DFT-LDA gives a neutral Ca-site vacancy (3-fold site) in Ca₅SbP₂ (#140) (32-atom cell) an electronic density of states near the Fermi level (within about 0.4 eV) of 0.232 states/eV per atom.
HSE06 hybrid DFT gives Co incorporated on the Rh sublattice in ScRhPtSn (#119) (1 in 8) a substitution energy of 0.9 eV.
SevenNet-0 (machine-learned potential) gives a neutral Co-on-Ni antisite defect (site 2 of 3) in CoPt₃Ni₂ (#12) (36-atom cell, from the pure elements) a defect formation enthalpy ΔHf of -0.1 eV.
HSE06+D3 predicts that AuNbS3 (P21/m) has a calculated Eg (direct) of 0.822 eV.